First-principles data

* C2H4NaO6P (space group #13): r2SCAN+rVV10 shifted to the HSE06 gap direct absorption onset at α = 1 μm⁻¹ 7.09 eV, theoretical absorption edge offset above Eg 0.13 eV, direct absorption onset at α = 10 μm⁻¹ 7.60 eV, α at 589 nm (direct transitions only) 0.00 per μm, η_max of an ideal 0.5 μm thick solar cell (direct transitions only) 0.0 %
* La3 S6 Y1 (space group #148): r2SCAN+rVV10 shifted to the HSE06 gap direct absorption onset at α = 1 μm⁻¹ 3.76 eV, theoretical absorption edge offset above Eg 0.04 eV, direct absorption onset at α = 10 μm⁻¹ 3.93 eV, α at 589 nm (direct transitions only) 0.00 per μm, η_max of an ideal 0.5 μm thick solar cell (direct transitions only) 0.4 %
* NaHoGeO4 (space group Pnma): r2SCAN shifted to the HSE06 gap (remark: 4f levels left out) direct absorption onset at α = 1 μm⁻¹ 5.74 eV, theoretical absorption edge offset above Eg 0.23 eV, direct absorption onset at α = 10 μm⁻¹ 6.53 eV, α at 589 nm (direct transitions only) 0.00 per μm, η_max of an ideal 0.5 μm thick solar cell (direct transitions only) 0.0 %
* Al3 N4 Sc1 (space group #8): r2SCAN shifted to the HSE06 gap direct absorption onset at α = 1 μm⁻¹ 5.17 eV, theoretical absorption edge offset above Eg 0.14 eV, direct absorption onset at α = 10 μm⁻¹ 5.51 eV, α at 589 nm (direct transitions only) 0.00 per μm, η_max of an ideal 0.5 μm thick solar cell (direct transitions only) 0.0 %
* Cu1 Ge1 O3 (space group #2): r2SCAN shifted to the HSE06 gap direct absorption onset at α = 1 μm⁻¹ 3.97 eV, theoretical absorption edge offset above Eg 0.11 eV, direct absorption onset at α = 10 μm⁻¹ 4.35 eV, α at 589 nm (direct transitions only) 0.00 per μm, η_max of an ideal 0.5 μm thick solar cell (direct transitions only) 0.0 %
* Mg1 Ni2 O6 W1 (space group #146): r2SCAN+U shifted to the HSE06 gap direct absorption onset at α = 1 μm⁻¹ 3.83 eV, theoretical absorption edge offset above Eg 0.04 eV, direct absorption onset at α = 10 μm⁻¹ 3.99 eV, α at 589 nm (direct transitions only) 0.00 per μm, η_max of an ideal 0.5 μm thick solar cell (direct transitions only) 0.2 %
* C10H12N2O11S2U (space group #2): r2SCAN+rVV10 shifted to the HSE06 gap direct absorption onset at α = 1 μm⁻¹ 4.15 eV, theoretical absorption edge offset above Eg 0.03 eV, direct absorption onset at α = 10 μm⁻¹ 4.40 eV, α at 589 nm (direct transitions only) 0.00 per μm, η_max of an ideal 0.5 μm thick solar cell (direct transitions only) 0.0 %
* Cl3 Fr4 I1 (space group #65): r2SCAN+rVV10 shifted to the HSE06 gap direct absorption onset at α = 1 μm⁻¹ 4.95 eV, theoretical absorption edge offset above Eg 0.18 eV, direct absorption onset at α = 10 μm⁻¹ 5.82 eV, α at 589 nm (direct transitions only) 0.00 per μm, η_max of an ideal 0.5 μm thick solar cell (direct transitions only) 0.0 %
* O4 Sc1 Se1 (space group #7): r2SCAN shifted to the HSE06 gap direct absorption onset at α = 1 μm⁻¹ 5.02 eV, theoretical absorption edge offset above Eg 0.18 eV, direct absorption onset at α = 10 μm⁻¹ 5.22 eV, α at 589 nm (direct transitions only) 0.00 per μm, η_max of an ideal 0.5 μm thick solar cell (direct transitions only) 0.0 %
* Bi1 La3 O6 (space group #148): r2SCAN shifted to the HSE06 gap + SOC direct absorption onset at α = 1 μm⁻¹ 3.62 eV, theoretical absorption edge offset above Eg 0.06 eV, direct absorption onset at α = 10 μm⁻¹ 3.95 eV, α at 589 nm (direct transitions only) 0.00 per μm, η_max of an ideal 0.5 μm thick solar cell (direct transitions only) 0.8 %
* C8H10N16O5 (space group #15): r2SCAN+rVV10 shifted to the HSE06 gap direct absorption onset at α = 1 μm⁻¹ 3.11 eV, theoretical absorption edge offset above Eg 0.03 eV, direct absorption onset at α = 10 μm⁻¹ 3.34 eV, α at 589 nm (direct transitions only) 0.00 per μm, η_max of an ideal 0.5 μm thick solar cell (direct transitions only) 3.3 %
* Bi1 K4 La3 S8 (space group #166): r2SCAN shifted to the HSE06 gap + SOC direct absorption onset at α = 1 μm⁻¹ 3.13 eV, theoretical absorption edge offset above Eg 0.18 eV, direct absorption onset at α = 10 μm⁻¹ 3.16 eV, α at 589 nm (direct transitions only) 0.00 per μm, η_max of an ideal 0.5 μm thick solar cell (direct transitions only) 3.0 %
* Cl3 Cs6 F2 H1 (space group #12): r2SCAN+rVV10 shifted to the HSE06 gap direct absorption onset at α = 1 μm⁻¹ 4.85 eV, theoretical absorption edge offset above Eg 0.17 eV, direct absorption onset at α = 10 μm⁻¹ 5.36 eV, α at 589 nm (direct transitions only) 0.00 per μm, η_max of an ideal 0.5 μm thick solar cell (direct transitions only) 0.0 %
* Li2Mg2TeO6 (space group C2/m): r2SCAN shifted to the HSE06 gap direct absorption onset at α = 1 μm⁻¹ 5.53 eV, theoretical absorption edge offset above Eg 0.45 eV, direct absorption onset at α = 10 μm⁻¹ 6.01 eV, α at 589 nm (direct transitions only) 0.00 per μm, η_max of an ideal 0.5 μm thick solar cell (direct transitions only) 0.0 %
* Ca1 O8 Sr1 U2 (space group #166): r2SCAN shifted to the HSE06 gap direct absorption onset at α = 1 μm⁻¹ 4.01 eV, theoretical absorption edge offset above Eg 0.34 eV, direct absorption onset at α = 10 μm⁻¹ 4.02 eV, α at 589 nm (direct transitions only) 0.00 per μm, η_max of an ideal 0.5 μm thick solar cell (direct transitions only) 0.0 %
* F2 H2 K2 Mg1 (space group #139): r2SCAN shifted to the HSE06 gap direct absorption onset at α = 1 μm⁻¹ 6.71 eV, theoretical absorption edge offset above Eg 2.07 eV, direct absorption onset at α = 10 μm⁻¹ 7.08 eV, α at 589 nm (direct transitions only) 0.00 per μm, η_max of an ideal 0.5 μm thick solar cell (direct transitions only) 0.0 %
* Ca2 Ce1 O4 (space group #55): r2SCAN shifted to the HSE06 gap direct absorption onset at α = 1 μm⁻¹ 4.20 eV, theoretical absorption edge offset above Eg 0.07 eV, direct absorption onset at α = 10 μm⁻¹ 4.94 eV, α at 589 nm (direct transitions only) 0.00 per μm, η_max of an ideal 0.5 μm thick solar cell (direct transitions only) 0.0 %
* Al1 O12 P2 S1 Ta1 (space group #9): r2SCAN shifted to the HSE06 gap direct absorption onset at α = 1 μm⁻¹ 5.33 eV, theoretical absorption edge offset above Eg 0.16 eV, direct absorption onset at α = 10 μm⁻¹ 5.57 eV, α at 589 nm (direct transitions only) 0.00 per μm, η_max of an ideal 0.5 μm thick solar cell (direct transitions only) 0.0 %
* CaScPuO6 (space group P-31c): r2SCAN shifted to the HSE06 gap direct absorption onset at α = 1 μm⁻¹ 3.26 eV, theoretical absorption edge offset above Eg 0.18 eV, direct absorption onset at α = 10 μm⁻¹ 3.55 eV, α at 589 nm (direct transitions only) 0.00 per μm, η_max of an ideal 0.5 μm thick solar cell (direct transitions only) 2.5 %
* F6 Sr1 Zn2 (space group #12): r2SCAN shifted to the HSE06 gap direct absorption onset at α = 1 μm⁻¹ 8.09 eV, theoretical absorption edge offset above Eg 1.16 eV, direct absorption onset at α = 10 μm⁻¹ 8.56 eV, α at 589 nm (direct transitions only) 0.00 per μm, η_max of an ideal 0.5 μm thick solar cell (direct transitions only) 0.0 %
* In2USnO8 (space group Cmmm): r2SCAN shifted to the HSE06 gap direct absorption onset at α = 1 μm⁻¹ 3.70 eV, theoretical absorption edge offset above Eg 0.12 eV, direct absorption onset at α = 10 μm⁻¹ 4.38 eV, α at 589 nm (direct transitions only) 0.00 per μm, η_max of an ideal 0.5 μm thick solar cell (direct transitions only) 0.5 %
* F5 Si1 Tl1 (space group #44): r2SCAN shifted to the HSE06 gap direct absorption onset at α = 1 μm⁻¹ 6.98 eV, theoretical absorption edge offset above Eg 0.44 eV, direct absorption onset at α = 10 μm⁻¹ 7.10 eV, α at 589 nm (direct transitions only) 0.00 per μm, η_max of an ideal 0.5 μm thick solar cell (direct transitions only) 0.0 %
* C8H10BrN3O2 (space group #9): r2SCAN+rVV10 shifted to the HSE06 gap direct absorption onset at α = 1 μm⁻¹ 3.18 eV, theoretical absorption edge offset above Eg 0.05 eV, direct absorption onset at α = 10 μm⁻¹ 3.52 eV, α at 589 nm (direct transitions only) 0.00 per μm, η_max of an ideal 0.5 μm thick solar cell (direct transitions only) 2.8 %
* C15H16ClNO2S (space group #2): r2SCAN+rVV10 shifted to the HSE06 gap direct absorption onset at α = 1 μm⁻¹ 4.46 eV, theoretical absorption edge offset above Eg 0.01 eV, direct absorption onset at α = 10 μm⁻¹ 4.61 eV, α at 589 nm (direct transitions only) 0.00 per μm, η_max of an ideal 0.5 μm thick solar cell (direct transitions only) 0.0 %
* C13H13ClN2O2 (space group P21): r2SCAN+rVV10 shifted to the HSE06 gap direct absorption onset at α = 1 μm⁻¹ 4.09 eV, theoretical absorption edge offset above Eg 0.07 eV, direct absorption onset at α = 10 μm⁻¹ 4.31 eV, α at 589 nm (direct transitions only) 0.00 per μm, η_max of an ideal 0.5 μm thick solar cell (direct transitions only) 0.0 %
* C4H5O4NS (space group #2): r2SCAN+rVV10 shifted to the HSE06 gap direct absorption onset at α = 1 μm⁻¹ 4.86 eV, theoretical absorption edge offset above Eg 0.06 eV, direct absorption onset at α = 10 μm⁻¹ 4.87 eV, α at 589 nm (direct transitions only) 0.00 per μm, η_max of an ideal 0.5 μm thick solar cell (direct transitions only) 0.0 %
* C2H14CuF8N2O4V2 (space group #2): r2SCAN+U+rVV10 shifted to the HSE06 gap direct absorption onset at α = 1 μm⁻¹ 3.45 eV, theoretical absorption edge offset above Eg 0.00 eV, direct absorption onset at α = 10 μm⁻¹ 3.53 eV, α at 589 nm (direct transitions only) 0.00 per μm, η_max of an ideal 0.5 μm thick solar cell (direct transitions only) 1.1 %
* Nb3 O14 P1 Sr4 (space group #1): r2SCAN shifted to the HSE06 gap direct absorption onset at α = 1 μm⁻¹ 4.23 eV, theoretical absorption edge offset above Eg 0.66 eV, direct absorption onset at α = 10 μm⁻¹ 5.29 eV, α at 589 nm (direct transitions only) 0.00 per μm, η_max of an ideal 0.5 μm thick solar cell (direct transitions only) 0.0 %
* Ce1 Cr1 O8 P2 (space group #147): r2SCAN+U shifted to the HSE06 gap direct absorption onset at α = 1 μm⁻¹ 6.20 eV, theoretical absorption edge offset above Eg 1.48 eV, direct absorption onset at α = 10 μm⁻¹ 7.04 eV, α at 589 nm (direct transitions only) 0.00 per μm, η_max of an ideal 0.5 μm thick solar cell (direct transitions only) 0.0 %
* CsRbFe2Cl8 (space group C2/m): r2SCAN+U+rVV10 shifted to the HSE06 gap direct absorption onset at α = 1 μm⁻¹ 3.80 eV, theoretical absorption edge offset above Eg 0.15 eV, direct absorption onset at α = 10 μm⁻¹ 3.91 eV, α at 589 nm (direct transitions only) 0.00 per μm, η_max of an ideal 0.5 μm thick solar cell (direct transitions only) 0.3 %
* C8H11N5 (space group #2): r2SCAN+rVV10 shifted to the HSE06 gap direct absorption onset at α = 1 μm⁻¹ 4.36 eV, theoretical absorption edge offset above Eg 0.01 eV, direct absorption onset at α = 10 μm⁻¹ 5.28 eV, α at 589 nm (direct transitions only) 0.00 per μm, η_max of an ideal 0.5 μm thick solar cell (direct transitions only) 0.0 %
* Cl6 Mn1 Ni2 (space group #12): r2SCAN+U+rVV10 shifted to the HSE06 gap direct absorption onset at α = 1 μm⁻¹ 4.59 eV, theoretical absorption edge offset above Eg 0.90 eV, direct absorption onset at α = 10 μm⁻¹ 4.75 eV, α at 589 nm (direct transitions only) 0.00 per μm, η_max of an ideal 0.5 μm thick solar cell (direct transitions only) 0.0 %